Simulation summary

TaPt (P4/mmm, no. 123), (101) surface plane, slab thickness = 18.4 Å
functional: HSE12s
work function: 4.90 eV

Ga4PAs3 (Cm, no. 8), tellurium atom occupying an arsenic lattice site (site 6 of 6), 1 in every 12 substituted
functional: r2SCAN
remark: doubtful
substitution energy: 1.37 eV

FrAlPo2 (C2/c, no. 15)
functional: HSE06
formation energy: -0.75 eV/atom

InGaSeTe (P63mc, no. 186)
functional: rVV10
volume: 31.3 Å³/atom

Al3GaS6 (Cm, no. 8)
functional: LDA
electron effective mass: 0.47 m_e

CsRbPdSe2 (Imm2, no. 44)
functional: PET-OMAD-S (machine-learned potential)
shear modulus (Hill average): 12.65 GPa
Young's modulus (Hill average): 32.97 GPa
Poisson's ratio (Hill average): 0.303
longitudinal speed of sound in a polycrystal: 2.894 km/s
transverse speed of sound in a polycrystal: 1.539 km/s
elastic Debye temperature: 164.8 K

FeCo4Ni8 (C2/m, no. 12)
functional: PBEsol
magnetic moment: 1.10 μB/atom

GaN, (110) film, about 8 Å thick, with Sc for the outermost Ga
functional: HSEsol
ionization potential: 3.49 eV

AgCN4H4 (P-1, no. 2), neutral antisite nitrogen on the silver sublattice, 40-atom host supercell
functional: MVS
remark: doubtful: differences from other cells or methods may come from unequal k-meshes, smearings or other settings
largest spin moment on one atom: 0.992 μB

Fe2Pt2PdNi (Cm, no. 8)
functional: HSE12
calculated band gap: 0.00 eV

ZrRhAg2 (I4/mmm, no. 139), (100) surface plane, slab thickness = 7.6 Å
functional: r2SCAN
surface energy: 1.74 J/m2

CaRh3O4 (Pm-3n, no. 223), neutral rhodium vacancy, 32-atom host supercell
functional: r2SCAN
remark: doubtful: the average over energy may be far from the value at the Fermi level itself, and can even change the other way
density of states within about 0.4 eV of the Fermi level: 0.746 states/eV per atom